First-principles data

According to DFT-HSE06, ZrTiSe4 [P-1] (remark: doubtful: the cell and its end members may not have kept one structure) has an energy of mixing from ZrSe2 and TiSe2 in the P21/m structure of 27.41 meV/atom.